## Pnma Ru4Si3(010) on top of P2_1/m TiS3(001)
r2SCAN+rVV10 results
remark: this method failed a lab check: work of separation
W_sep: 0.945 J/m²

## Fm-3m NiSi2(110) on top of Ama2 Sr2GeSe4(010), lattice match 2
r2SCAN+rVV10 results
remark: this method failed a lab check: work of separation
W_sep: 0.616 J/m²

## P42/mnm TiO2(100) on I4/mcm KN3(101)
r2SCAN+rVV10 results
W_sep: 0.607 J/m²
smallest cross-interface atomic separation: 2.11 Å
interface dipole potential step ΔV: 1.10 eV

## P-4m2 Ga2AsP(100) [zincblende (110)] on top of P-4m2 AlGaAs2(100) [zincblende (110)]
r2SCAN+rVV10 results
W_sep: 2.03 J/m²
smallest cross-interface atomic separation: 2.38 Å
interface dipole potential step ΔV: 0.108 eV

## R-3m NaLuS2(10-14) on Fm-3m CaS(100)
r2SCAN+rVV10 results
W_sep: 1.27 J/m²
smallest cross-interface atomic separation: 2.72 Å
interface dipole potential step ΔV: 0.448 eV

## Ia-3 Sc2O3(110) on Ia-3 Lu2O3(110)
r2SCAN+rVV10 results
W_sep: 3.33 J/m²
smallest cross-interface atomic separation: 2.08 Å
interface dipole potential step ΔV: 0.742 eV

## R-3m GeSb2Te4(0001) on top of F-43m AlSb(111)A, lattice match 2
r2SCAN+rVV10 results
W_sep: 0.520 J/m²
smallest cross-interface atomic separation: 2.79 Å
interface dipole potential step ΔV: 0.0791 eV

## Fd-3m ZnAl2S4(100) on top of R-3m NaScO2(10-14)
r2SCAN+rVV10 results
W_sep: 0.551 J/m²
smallest cross-interface atomic separation: 1.80 Å
interface dipole potential step ΔV: 2.62 eV

## Im-3m Na(110) on top of Fm-3m NdS(100)
r2SCAN+rVV10 results
W_sep: 0.474 J/m²
smallest cross-interface atomic separation: 2.88 Å
contact potential across the interface: 0.629 eV

## Ibam Ba2ZnAs2(110) on top of I-42d CuPN2(110)
r2SCAN+rVV10 results
W_sep: 1.46 J/m²
smallest cross-interface atomic separation: 1.91 Å
interface dipole potential step ΔV: -3.06 eV

## P6_3/mmc C(0001) on top of P-3m1 La2O3(0001)
r2SCAN+rVV10 results
remark: this method failed a lab check: work of separation
W_sep: 0.365 J/m²

## Fm-3m SrO(100) on top of Pnnm CaBr2(100)
r2SCAN+rVV10 results
W_sep: 0.166 J/m²
smallest cross-interface atomic separation: 3.37 Å
interface dipole potential step ΔV: -0.0676 eV